First-principles data

Within GGA-PBE, neutral copper at an interstitial site in rhombohedral ordered Hf₀.₅Zr₀.₅NI (space group R3m) (24-atom supercell) (remark: doubtful: the moment doesn't fit the electron count, so bands are partly filled on this k-mesh) is found to have a net spin moment of the cell of 0.553 μB and a largest spin moment on one atom of 0.054 μB.
Phosphorus substituting for sulfur (next to 3 Hf) in trigonal HfSnS₄ (space group P-3m1) (sublattice concentration 1/16) was studied in DFT-LDA (remark: doubtful), where its net spin moment of the cell equals 0.005 μB and its largest spin moment on one atom equals 0.001 μB.